First-principles data

Ge2ZrTiO6 [R3m] / SevenNet-0 (machine-learned potential) / V/N: 13.8 A^3/atom
MgCdGe2P4 [I-4], -2.4% biaxial strain in the (001) plane / HSE06@PBE / calculated band gap Eg: 2.17 eV
Mo4S7Se [R3m] / DFT (PBE) / mass density: 5.047 g/cm3 / mean nearest-neighbor separation: 2.423 angstrom / unit-cell parameter a: 6.896 angstrom / cell length c: 16.47 angstrom / ⟨dNN⟩ (Mo site, 6-fold coordination): 2.459 angstrom
ordered GaP0.75As0.25 [Amm2], at a pressure of 6 GPa / PBE+D3 / average electron effective mass: 0.34 m_0
BiSbSeTe2 [P21/m], +2.4% biaxial strain in the (010) plane, other dimensions held / HSE06+D3(BJ) / calculated band gap Eg: 0.43 eV
Ge2Bi2Te5 [Cm] / r2SCAN meta-GGA / calculated band gap Eg: 0.29 eV
Sr2FeOsO6 [P4/mmm] / DFT-LDA / electronic DOS in a window of about ±0.2 eV centered on the Fermi energy: 0.484 states/eV per atom / spin polarization near the Fermi level: 20.80 % / maximum local spin moment: 3.222 μ_B
cryolite-type Na3ScCl6, -1.6% isotropic strain within the (001) plane / DFT (PBE) / unit-cell parameter a: 6.676 angstrom / lattice parameter b: 7.091 angstrom / cell length c: 12.26 angstrom / mass density: 2.241 g/cm3 / mean nearest-neighbor separation: 2.587 angstrom / shortest center-to-vertex distance in the Cl coordination polyhedron: 2.481 angstrom
alpha-NiS [P63/mmc], -1.2% biaxial strain in the (0001) plane / PET-OMat-S (machine-learned potential) / strain energy: 1.561 meV per atom / average in-plane stress (tensile positive): -1.871 GPa
Pt3Zn3Al2 [R3m] / DFT (PBEsol) / electronic DOS in a window of about ±0.2 eV centered on the Fermi energy: 0.291 states/eV per atom
SnPtS4 [P2/m] / DFT-LDA / V/N: 19.1 A^3/atom
Ga2NP [P-4m2] / DFT (PBE) / bulk modulus: 102 GPa
Ba2TeO5 [C2/c] / LAK / calculated band gap Eg: 3.33 eV
Nb2Zr2N3 [I4/mmm], uniaxial strain ∥ [110]: +3.6% / PET-OMat-S (machine-learned potential) / strain energy: 12.88 meV per atom / uniaxial tensile stress (negative in compression): 9.095 GPa
PtO2, freestanding sheet, +1.6% in-plane biaxial strain / HSE06@PBE / valence band maximum below the vacuum level: 8.01 eV
Cs2HgF4 [I4/mmm], at a pressure of 2 GPa / PBE+D4 / calculated band gap Eg: 1.88 eV
Bi4Ti3O12 [C2/m], +1.6% (001) biaxial strain, out-of-plane dimension fixed / DFT (PBE) / mean nearest-neighbor separation: 2.002 angstrom / shortest center-to-vertex distance in the O coordination polyhedron: 1.792 angstrom / maximum first-shell O–neighbour separation r_max: 2.939 angstrom
ordered Ba0.5Ca0.5TiO3 [Amm2] / DFT (PBEsol) / enthalpy of formation: -3.24 eV atom⁻¹
TaVN2 [Pmm2], uniaxial strain ∥ [100]: -2% / PET-OMAD-S (machine-learned potential) / strain energy: 8.649 meV per atom / uniaxial tensile stress (negative in compression): -14.64 GPa
HgZn3S4 [Pm], at 1.5 GPa / PBE0@PBE / calculated band gap Eg: 3.04 eV
GaBP2 [R3m], -1.5% isotropic strain within the (0001) plane / DFT (PBEsol) (remark: without LO-TO splitting) / ω_max(Γ): 723 cm⁻¹
ordered CdS0.5Se0.5 [P3m1], P3m1 ordered phase, 50% dissimilar pairs / DFT (PBE) (remark: doubtful: it includes the strain energy of another functional's geometry) / energy difference ΔE with respect to the P3m1 arrangement having 33% dissimilar-atom pairs: 0.273 meV per atom
Heusler MnNi2Sb [Fm-3m] / DFT (PBEsol) / unit-cell parameter a: 5.966 angstrom / mass density: 9.199 g/cm3 / mean nearest-neighbor separation: 2.583 angstrom; vs experimental value: a = 6.013 Å (Cu2AlMn type (L21))
PbSrSn2O6 [P-6m2], at a pressure of 3 GPa / PET-OMat-S (machine-learned potential) / V/N: 15.1 A^3/atom